Calculated properties

Ru3Ni (No. 187), (11-20) face, 8.0 Å film by DFT-HSE06 → work function 4.40 eV
ZrNbTe4 (No. 12), neutral Nb vacancy (VNb), 36-atom cell, from the pure elements by r2SCAN+D3(BJ) → defect formation energy 2.77 eV
ordered Si0.5Sn0.5 (No. 164), (10-10) face, 11.0 Å film, hydrogen-capped by DFT-r2SCAN → electron affinity 3.67 eV
Y6C2N (No. 12) by DFT-HSE06 (remark: doubtful: it includes the strain energy of another functional's geometry) → energy of formation -0.68 eV per atom
Sr3TiAl2O9 (No. 164) by MACE-MPA-0 (machine-learned potential) → energy of formation -2.95 eV per atom
ZrAuGaSn (Pmmm), neutral Au-on-Zr antisite, 32-atom cell by DFT-PBEsol → density of states within about 0.4 eV of the Fermi level 0.435 states/eV per atom
α-diarsenic tritelluride, Ta on the As site (TaAs) (6-fold site), 1 in 12 by HSE06+D3(BJ) (remark: doubtful) → calculated widest gap near the Fermi level 0.410 eV, calculated gap between filled and empty levels 0.410 eV [experiment: undoped As2Te3 (monoclinic, C2/m): band gap 1.0 eV (0 K)]
K2PdS2 (No. 36), (010) face, 5.7 Å film by HISS+SOC → calculated smallest direct gap 2.850 eV